Compound  Space group  Case  measured  Functional  Result
MnPbO4  Cmmm  -  -  PBE  min. optical phonon freq. at Γ (imag. as negative) -59.31 cm-1
Br2ClCs3  P-6m2, No. 187  -  -  PBEsol+D3(BJ)  min. optical phonon freq. at Γ (imag. as negative) 37.16 cm-1
cubic strontium dichloride  -  biaxially strained by +2% in the (001) plane, cell otherwise fixed  unstrained SrCl2 (Fm-3m): refractive index 1.65 (at 589 nm); unstrained SrCl2 (fluorite, Fm-3m): electronic permittivity 2.72  r2SCAN+D3(BJ)-ATM  min. optical phonon freq. at Γ (imag. as negative) 129.4 cm-1; average electronic part of the relative permittivity 2.733; direction-averaged n(0) 1.653; birefringence Δn (n_e − n_o) -0.004
Mg3CdZn2S6  P3m1  on the lattice of Mg3CdZn2Se6  -  PBE  min. optical phonon freq. at Γ (imag. as negative) 36.77 cm-1; average electronic part of the relative permittivity 5.105; direction-averaged n(0) 2.260
Cu2O (red copper oxide)  Pn-3m, No. 224  biaxially strained by +2.4% in the (001) plane, cell otherwise fixed  -  AM05  min. optical phonon freq. at Γ (imag. as negative) 64.58 cm-1
WZ aluminium arsenide  -  ε_biax = +3.6% in the (10-10) plane  -  PBE  min. optical phonon freq. at Γ (imag. as negative) 75.01 cm-1
HfNbC2  P4/mmm  -  -  PBEsol  min. optical phonon freq. at Γ (imag. as negative) 192.6 cm-1
scheelite hafnium germanate  -  +2.25% [110] uniaxial strain, lateral dimensions fixed  -  PBE  min. optical phonon freq. at Γ (imag. as negative) 124.9 cm-1
cubic perovskite potassium trifluoromagnesate  Pm-3m, No. 221  -  -  RPBE  min. optical phonon freq. at Γ (imag. as negative) 130.9 cm-1
NbSSe  -  two-dimensional crystal, biaxially strained in plane by +1.5%  -  LDA  min. optical phonon freq. at Γ (imag. as negative) 154.2 cm-1
BeCdNCl  P3m1  -  -  PET-OMAD-S (machine-learned potential)  min. optical phonon freq. at Γ (imag. as negative) -85.34 cm-1
BaPbSn2O6 (barium lead tin oxide)  Amm2, No. 38  ε_biax = +1% in the (001) plane  -  r2SCAN  min. optical phonon freq. at Γ (imag. as negative) -35.04 cm-1
IrO2 (iridium(IV) oxide)  P4_2/mnm, No. 136  -2% axial strain in the [110] direction  -  PBEsol  min. optical phonon freq. at Γ (imag. as negative) 169.4 cm-1
CuInS2 (copper indium disulfide)  P3m1, No. 156  -  -  LDA  min. optical phonon freq. at Γ (imag. as negative) 37.53 cm-1
alpha-germanium(II) telluride  -  -1.2% axial strain in the [0001] direction  -  RPBE  min. optical phonon freq. at Γ (imag. as negative) 96.46 cm-1
Ge2Sc2Te5  P-3m1, No. 164  -  -  rVV10  min. optical phonon freq. at Γ (imag. as negative) -28.85 cm-1
intermetallic MgLu2Al  Fm-3m, No. 225  -  -  PBEsol  min. optical phonon freq. at Γ (imag. as negative) 106.4 cm-1
Pb2SeTe  R3m, No. 160  cell parameters taken from Hg2SeTe  -  PBEsol  min. optical phonon freq. at Γ (imag. as negative) 42.55 cm-1
intermetallic WRu11  R32, No. 155  -  -  GFN1-xTB (tight binding)  min. optical phonon freq. at Γ (imag. as negative) 102.7 cm-1
MoS2 (moly disulfide)  -  two-dimensional crystal, uniaxially strained in-plane by -1.6%, normal to a shortest lattice vector  -  REBO (force field)  min. optical phonon freq. at Γ (imag. as negative) 282.2 cm-1
BaCaSn2O6 (barium calcium tin oxide)  Pm, No. 6  -  -  PBEsol  min. optical phonon freq. at Γ (imag. as negative) -97.64 cm-1
LaNbC2 (lanthanum niobium carbide)  P4/mmm, No. 123  cell parameters taken from ScNbC2  -  r2SCAN  min. optical phonon freq. at Γ (imag. as negative) -443.9 cm-1
fluorite-type platinum dialuminide  Fm-3m, No. 225  -  -  PBE  min. optical phonon freq. at Γ (imag. as negative) 229.0 cm-1
TaPt7Si8 (tantalum platinum silicide)  Pm, No. 6  -  -  MACE-MPA-0 (machine-learned potential)  min. optical phonon freq. at Γ (imag. as negative) 35.29 cm-1